We ran r2SCAN on HSE06 geometries on a vanadium substitutional on silicon in β-silicon nitride (charge 0, spin 1/2, about Cs symmetry, nucleus: V with 4 N at 1.84 to 1.87 Å, part of the defect and with the most spin) (remark: transition-metal guests' couplings missed their lab check; the orbital term is left out, and may be large) and found that its Fermi contact contribution to the ⁵¹V hyperfine coupling is -43.4 MHz and its A$_{dip}$(⁵¹V) (A$_∥$ = A$_{iso}$ + 2A_dip) is 88.9 MHz.

When a vanadium substitutional on aluminum in alpha-alumina (charge -1, spin 3/2, about C3 symmetry, nucleus: V with 6 O at 2.03 to 2.08 Å, part of the defect and with the most spin) is calculated with PBEsol on HSE06 geometries (remark: transition-metal guests' couplings missed their lab check; the orbital term is left out, and may be large), the Fermi contact contribution to the ⁵¹V hyperfine coupling is -116 MHz and the A$_{dip}$(⁵¹V) (A$_∥$ = A$_{iso}$ + 2A_dip) is 1.00 MHz.